Simulation summary

| compound | space group | system | theory | remark | result |
|---|---|---|---|---|---|
| Rh in place of one Si atom 2.7 Å below the Si-terminated IrSi(011) surface | - | axes b < a < c | rev-vdW-DF2 | a whole plane shifted sideways, so it may depend on the slab's size | Rh height above the topmost atoms of the clean surface -2.53 Å; Rh displacement from the ideal lattice site 0.19 Å; distance between Rh and the closest Ir atom 2.52 Å; distance between Rh and the closest Si atom 2.69 Å; Bader charge of the rhodium atom 0.05 e; maximum host-atom displacement 0.54 Å |
| V_O + 2 H near the a-HfO2/a-SiO2 interface | - | at a depth of 1.5 Å in amorphous SiO2 from interface 1 | r2SCAN | one site in one model; a metastable level in HSE06; the same calculation in HSE06 missed its lab check | ε(+2/+1) − E_VBM, a-HfO2 3.44 eV |
| α-cristobalite SiO2(101) with a surface Cl concentration of 4.9 × 10¹⁴ atoms/cm² | - | etch step (*O)3SiCl + HF(g) + HF(g) → (*O)2SiClF + *OH + HF(g) (HF breaking the Si-O back bond, with a second HF as the proton's relay), 1.63 nm² supercell | HSE06-D3(BJ)//r2SCAN+rVV10 with a ωB97M-V cluster correction | r2SCAN+rVV10 missed its lab check on barriers; a better way to the gas may need less | effective barrier (largest energy rise from an earlier to a later state along the pathway, including desorption) 1.14 eV |
| Hf1 O4 Zr1 | Pc | oxygen divacancy, O sites coordinated by 2 Hf + 2 Zr (mean bond 2.19 Å) and by 2 Hf + 2 Zr (mean bond 2.19 Å), magnetic moment 1 μB for q = +1 and 0 μB for q = 0, q = +1 in its metastable geometry | DD-r2SCAN | such values missed their lab check | Franck–Condon energy EFC in final charge state +1, from the ground-state geometry of initial charge state 0 0.77 eV; Huang–Rhys factor S for relaxation in charge state +1 from the geometry of charge state 0 24; effective phonon energy ħΩ in charge state +1, along the +1/0 configuration coordinate 24 meV; Franck–Condon energy EFC in final charge state 0, from the ground-state geometry of initial charge state +1 0.81 eV; Huang–Rhys factor S for relaxation in charge state 0 from the geometry of charge state +1 24; effective phonon energy ħΩ in charge state 0, along the +1/0 configuration coordinate 25 meV |
| a-In-Ga-O (cation ratio In:Ga = 1:5) | - | O atom (bonded to 3 Ga; 2.97 Å from the defect) at an O vacancy with one H 2.8 Å away (charge -1; as H on metal; the missing O was bonded to 3 Ga; the metals nearest to the vacant site are Ga at 1.5 Å, Ga at 1.7 Å, Ga at 2.2 Å, Ga at 3.2 Å and Ga at 3.3 Å) | r2SCAN | not checked against measurements; a learned potential made the glass; metals trap two of the electrons, and in HSE06 such forms are almost never as stable as charge +1; without the cell's charged background, about 0.2 eV higher per unit of positive charge; with the core hole its sign may differ | O 1s BE shift (initial state only) vs. mean O BE of the defect-free film -0.23 eV; O 1s BE shift (initial state only, same atom, defective minus pristine) -0.10 eV |
| SiHOC(CH3)(CHC(CH3)(O))* → acac* + SiH* over ScSi(010), Sc/Si termination, axes c < a < b | - | acac: acetylacetonate | harmonic transition-state theory on RPBE//rev-vdW-DF2 | - | base-10 logarithm of the forward reaction rate constant in s⁻¹ at 200 °C 10.2; base-10 logarithm of the forward reaction rate constant in s⁻¹ at 300 °C 10.7; base-10 logarithm of the forward reaction rate constant in s⁻¹ at 400 °C 11.1; 300 °C reverse rate constant per site at unit coverages, log10(k/s⁻¹) 1.6 |
| the reaction Ni(Me-amd)2* → Ni(Me-amd)* + Me-amd* on Al-terminated NiAl(100) | - | Me-amd: N,N'-dimethylacetamidinate | harmonic transition-state theory on RPBE//rev-vdW-DF2 | - | base-10 logarithm of the forward reaction rate constant in s⁻¹ at 200 °C 9.7; base-10 logarithm of the forward reaction rate constant in s⁻¹ at 300 °C 10.2; base-10 logarithm of the forward reaction rate constant in s⁻¹ at 400 °C 10.5; 300 °C reverse rate constant per site at unit coverages, log10(k/s⁻¹) 1.9; common logarithm of the reaction probability per molecule striking the surface from the gas at 300 °C 0.0 |
| hydroxylated hexagonal La2O3(0001) (10.0 OH/nm²) | - | adsorbed product of the step O-H* + ZnEt2 → O-ZnEt* + C2H6, surface coverage 0.83 nm⁻² | r2SCAN on r2SCAN+rVV10 geometries | one of several forms of this termination; the surface is metastable, as it has a lower form; the product may have lower forms | ΔE_vac (adsorbate-covered minus adsorbate-free surface) 0.52 eV |
| SiH3Cl* → SiH3* + Cl* on NiSi(111) (Ni/Si-terminated) with 0.6 nm⁻² of preadsorbed 1,4-diisopropyl-1,4-diazabutadiene | - | 1.54 nm² cell, iPr-dad: 1,4-diisopropyl-1,4-diazabutadiene | optB88-vdW//rev-vdW-DF2 | the same calculation in rev-vdW-DF2 missed its lab check on clean surfaces' barriers; the clean surface was searched harder than the layer; the saddle is mainly another motion than the bond's breaking; the clean surface's cell may differ in width; further bonds break past the saddle | TS energy shift, covered minus clean surface, gas-referenced -0.37 eV |
| a-InGaZnO (In:Ga:Zn = 2:3:1) | - | O atom (neighbours Ga at 1.86 Å (which has 5 O), Ga at 1.90 Å (4 O), In at 2.12 Å (6 O)), pristine, quenched model 6, 1 eV broadening, energies calibrated against the measured ZnO peak | r2SCAN with a full core hole | such values missed their lab check; a learned potential made the glass | O K-edge absorption onset at a cross section of 0.25 Mb 531.88 eV; O K-edge absorption centroid position in the 528–548 eV window 538.79 eV; energy position of peak 1 of 3 in the O K-edge X-ray absorption near-edge structure 533.9 eV; O K-edge absorption peak energy (2nd of 3 peaks) 538.7 eV; O K-edge absorption peak energy (3rd of 3 peaks) 542.7 eV |
| freestanding (001)-oriented ZrO2 thin film 6 cation layers thick, cut from the ferroelectric orthorhombic Pca2_1 phase | - | P along c, 1×2 supercell, 2 × (OH⁻ on the P+ face, H⁺ on the P− face), 1 Sn_Zr per 53 Å² cell, dopants in the central layers | PBEsol on r2SCAN+rVV10 geometries | not checked against measurements | solution energy (taking up rutile SnO2 and giving off monoclinic ZrO2) 0.354 eV per Sn |
| H2O* → OH* + H* step on the (10-15) facet of Ru precovered with 1.2 DMPD per nm² | - | 1.69 nm² cell, dmpd: 2,4-dimethylpentadienyl | optB88-vdW//rev-vdW-DF2 | the same calculation in rev-vdW-DF2 missed its lab check on clean surfaces' barriers; the clean surface's cell may differ in width | TS energy shift, covered minus clean surface, gas-referenced 0.09 eV |
| rutile GeO2 | P42/mnm | interstitial Cu, in the lowest form on its migration path | HSE06 | a rival form or path lies close; not checked against measurements | relaxation volume in charge state +1 with the Fermi level at the valence band maximum 12.9 Å^3; relaxation volume at charge +1, Fermi level at the bottom of the conduction band 21.4 Å^3 |
| Mg_5 on unpassivated Si(100) p(2×2) (buckled-dimer reconstruction) | - | unreacted with the surface | r2SCAN+rVV10 | this method missed its lab check; an atom lies within the surface | relative energy of the upright or heaped isomer with respect to the flat-lying isomer 0.98 eV |
| polar o-HfO2 with 6.25% of the cations replaced by Sc and 1.56% of the O sites left vacant as compensation | - | (001) epitaxial film, biaxial strain of -2%, alloy modelled by one Hf30Sc2O63 SQS, spatially uniform switching via a tetragonal structure | PBEsol | the same calculation in r2SCAN+rVV10 missed its lab check; real films switch at far lower fields | intrinsic Ec from the steepest slope of the path (forward) 14.9 MV/cm; Ec,int from the path's maximum slope, backward direction 14.3 MV/cm |
| glassy Y2Si2O7 | - | reaction Si-O + HF → Si-F + H-O of one molecule with one Si-O bond, single site picked for low TS energy, d(Si–O) = 1.57 Å, attacked Si coordination 4 O, leaving O coordination 1 Si + 2 Y, angles to the bond at that O = 125°, 140° | r2SCAN+rVV10 | not checked against measurements; a learned potential made the glass; other bonds change too; the search is unsure in glasses with a metal | pre-reactive complex energy relative to the separated reactants (free molecule and empty glass) -0.28 eV |
| gaseous SbMe2(OiPr) | - | name: isopropoxodimethylantimony | binary-encounter-Bethe (BEB) theory on Hartree-Fock orbitals with an ωB97M-V threshold | not checked against measurements | total electron-impact ionization cross section at 70 eV 19.5 Å²; total electron-impact ionization cross section at 100 eV 18.9 Å²; total electron-impact ionization cross section at 200 eV 14.9 Å²; total electron-impact ionization cross section at 500 eV 8.70 Å²; total electron-impact ionization cross section at 1000 eV 5.25 Å² |
| amorphous HfO2 with a surface fluorine density of 6.7 nm⁻² | - | Si atom (bonded to 3 H and Si; one of 2 alike) of intact adsorbed Si2H6, surface coverage 0.84 nm⁻² | r2SCAN ΔSCF on r2SCAN+rVV10 geometries | its lab check passed, but had no case like this; one small patch, and a learned potential made the glass; the surface is metastable, as it has a lower form | Si 2p3/2 core-level binding energy (CLBE, from the surface's pre-adsorption vacuum level, aligned to one measured peak) 106.66 eV |
| hydrolysis of the Ge–O bond in the SiGe cluster model Ge(SiH3)3-OH by H2O in aqueous solution | - | adduct-free direct route in pure H₂O, 3 explicit waters in addition to the reactants | ωB97M-V/SMD//B3LYP-D4 | this method missed its lab check | Gibbs energy of activation at 25 °C taken as the largest increase from the reactants or any preceding minimum 107.4 kJ mol⁻¹; common logarithm of the transition-state theory (TST) rate per bond per second in pure water at 25 °C -6.0 |
| β-Si3N4(0001) surface with 6.0 NH2 and 6.0 NH groups per nm² | - | C atom (in a molecule with no bond to the surface; bonded to 3 H and N; one of 4 alike) of intact adsorbed Zr(NEtMe)4, surface coverage 0.67 nm⁻² | r2SCAN on r2SCAN+rVV10 geometries | - | C Bader charge (ground state) 0.40 e; q_Bader(C) with the core hole (hole charge included) -0.76 e; Bader electrons gained by the adsorbate upon core-hole creation (overestimates the charge transfer) 0.06; range of initial-state C 1s core-level shifts among like atoms (max − min) 0.24 eV |
| a-In-Zn-O (cation ratio In:Zn = 1:3) | - | O atom (bonded to 3 In and 1 Zn; 2.74 Å from the defect) at an O vacancy (charge +2; the missing O was bonded to 1 In and 3 Zn; nearest metals Zn at 2.3 Å, In at 2.3 Å, Zn at 2.6 Å, Zn at 2.7 Å and Zn at 2.7 Å) | LAK on r2SCAN geometries | such values missed their lab check; a learned potential made the glass | NQCC C_Q for ¹⁷O 1.63 MHz |
| In2SeTe (GaSe structure) bilayer, AbbA BccB, layers ordered Te-In-In-Se then Se-In-In-Te going up | - | stacking listed bottom to top, anions in uppercase | rev-vdW-DF2 | not checked against measurements | valence-band maximum (VBM) vs. vacuum above the slab -5.371 eV; E_CBM − E_vac (top side) -4.606 eV |
| alpha-Al2O3 | R-3c | complex of Ga replacing Al and a vacancy on the Al sublattice, charge -1, spin 1, about C1 symmetry, nucleus: Al with 6 O at 1.83 to 1.96 Å, 1.87 Å from the atom with the most spin | HSE06 | the isotropic part lacks core polarization | isotropic component of the aluminum-27 hyperfine interaction -12.2 MHz; ²⁷Al dipolar hyperfine coupling b (A∥ = a_iso + 2b) 0.62 MHz |
| luzonite-type Ga3AlAs4 | - | Ba replacing Al, ordered alloy | DD-RSH-CAM | this method missed its lab check on levels | E_ZPL (electron capture, initial charge 0) 1.14 eV; relaxation energy for electron capture in charge state 0 0.35 eV; mean phonon energy Eph for capture of an electron by the 0 charge state 13 meV; HR factor S, lower limit (e⁻ capture, charge state 0) 26.0; classical barrier for nonradiative electron capture in the 0 charge state 0.46 eV; Eem (radiative e⁻ capture, initial charge 0) 0.80 eV |
| Se2 W1 | - | lattice Se atom given an initial recoil energy, 2H, bonded to 3 W, 150 atoms at 0 K, r2SCAN+rVV10 lattice, kick [0.7 0.3 -1 0.48], 31° off bond, 0.9 Å impact parameter with the Se atom 4.6 Å ahead, one run after a 67.5 eV kick | r2SCAN molecular dynamics | - | potential energy relative to the perfect crystal at 698.21 fs 39.16 eV; potential energy relative to the perfect crystal at 1039.66 fs 26.28 eV; potential energy relative to the perfect crystal at 1561.57 fs 23.76 eV |
| freestanding (010)-oriented ZrO2 thin film 6 cation layers thick, cut from the ferroelectric orthorhombic Pca2_1 phase | - | polar axis [001], H2O-covered surfaces (3 H2O/27 Å² each) | PBEsol on r2SCAN+rVV10 geometries | the same calculation in r2SCAN+rVV10 missed its lab check; the bare film is only metastable | reaction energy per H2O taken up by the bare film (negative if exothermic) -1.268 eV |
| glassy InGaZnO4 | - | reaction Zn-O + H2S → Zn-SH + H-O of one molecule with one Zn-O bond, lowest-lying among such bonds considered | PBE0-D3(BJ) on r2SCAN+rVV10 geometries | the same calculation in r2SCAN+rVV10 missed its lab check on reaction energies; a learned potential made the glass; the search is unsure in glasses with a metal; the attacked bond doesn't fully break | E(product) − E(empty glass) − E(free molecule) -0.42 eV |
| bare Pt(111) | - | C atom (in CO; bonded to O, and to Pt of the surface) of reacted Mo(CO)6 (split into C5MoO5 (on Pt) and CO (on Pt)), coverage 0.94 per nm² | r2SCAN on r2SCAN+rVV10 geometries | other products may be lower | C Bader charge (ground state) 1.13 e; q_Bader(C) with the core hole (hole charge included) 0.42 e; Bader electrons gained by the adsorbate upon core-hole creation (overestimates the charge transfer) 1.13 |
| wurtzite AlN | P63mc | vanadium (V, which isn't a vacancy) on Al's site, charge +1, spin 1/2, about Cs symmetry, nucleus: V with 4 N at 1.87 to 1.91 Å, part of the defect and with the most spin | HSE06 | sensitive to the k-mesh | N↑ − N↓ in the atom's Voronoi cell 0.968 electrons; s contribution to the site's PAW-sphere spin magnetisation 0.007 electrons; local p-channel spin population (PAW-sphere projection) 0.003 electrons; d contribution to the site's PAW-sphere spin magnetisation 0.953 electrons |
| a Si dangling bond (backed by two Si and one O) near the interface of Al2O3 on Si(001) | - | 0.6 Å into the Si from interface 2, the lower (001) face of Si against Al2O3, total charge 0, reaction: Si-H + H′2 → Si-H′ + HH′ | RPBE | one path at one site in one model; the same calculation in HSE06 missed its lab check | energy of the initial state with respect to a lone neutral passivated site and a free H2 molecule 0.58 eV; relative energy of the transition structure (zero: neutral passivated defect alone + gaseous H2) 2.38 eV; final-state energy relative to the isolated neutral passivated site and gas-phase H2 0.54 eV |
| the aqueous cleavage of the Si-O bond of Si(CH2SiH3)(OH)2-OSiH3 (a cluster model of a low-k film or a silane's monolayer) by HF2⁻ | - | 3 further explicit waters, etchant at 1 mol/L, associative path | ωB97M-V/SMD//B3LYP-D4 | this method missed its lab check | Gibbs energy of activation at 25 °C taken as the largest increase from the reactants or any preceding minimum 54.2 kJ mol⁻¹; base-10 logarithm of the per-bond Eyring rate in s⁻¹ at 25 °C and an etchant concentration of 1 mol L⁻¹ 3.3; log10 of the bimolecular Eyring rate constant per bond (L mol⁻¹ s⁻¹, 25 °C, dilute limit) 3.3 |
| the reaction Ru(CH3C(O)CHC(CH2)O)(acac)(CO)2* → Ru(acac)(CO)2* + CH3C(O)CHC(CH2)O* on Al/Ru-terminated RuAl(110) | - | acac: acetylacetonate | r2SCAN+rVV10//rev-vdW-DF2 | the same calculation in rev-vdW-DF2 missed its lab check; the barrier may be far too high, as the path may not begin at the reactant's lowest pose; the slab's lower magnetic state isn't used | activation barrier relative to the adsorbed reactant 0.71 eV |